| formula | symmetry | functional | result |
|---|---|---|---|
| PbSnTeSe | P2$_{1}$/m | DFT-r2SCAN | mean Te–neighbor distance (6 nearest neighbors) 3.209 angstrom |
| TeSe$_{3}$O$_{12}$ | P2 | DFT-r2SCAN | mean Te–neighbor distance (6 nearest neighbors) 1.939 angstrom; mean Se–neighbor distance (6 nearest neighbors) 1.819 angstrom |
| NaSr$_{2}$AcTe$_{4}$ | P2/m | DFT-HSE06 | mean Te–neighbor distance (6 nearest neighbors) 3.338 angstrom |
| ordered SrSn$_{2}$Te$_{0.5}$S$_{2.5}$ | C2 | DFT-r2SCAN | mean Te–neighbor distance (6 nearest neighbors) 3.200 angstrom; mean S–neighbor distance (6 nearest neighbors) 3.042 angstrom |